compound  space group  system  method  remark  mean density of states in a window of roughly ±0.4 eV centred on E$_F$ [states/eV per atom]
trigonal Nb$_3$WCr$_8$  P3m1  Zr-for-Nb substitution (next to 12 Cr, 3 Nb and 1 W), 1-in-9 replacement  OFR2  -  1.141
tetragonal BaMg$_2$AuAg  I4mm  K-for-Ba substitution, 1-in-5 replacement  HSEsol  -  0.433
cubic ordered Ta$_{0.5}$Nb$_{0.5}$W  F$\bar{4}$3m  Pb-for-Nb substitution, 1-in-8 replacement  BLYP  doubtful  0.688
orthorhombic Sc$_5$Co$_2$As  Fmmm  -  HSEsol  -  0.743